r²SCAN+rVV10 with HSE06 band edges gives ThCu$_2$P$_2$(0001) [P-3m1]/Si(111) [Fd-3m] a valence band step from Si to ThCu$_2$P$_2$ of 0.541 eV and a conduction band step from Si to ThCu$_2$P$_2$ of -0.225 eV.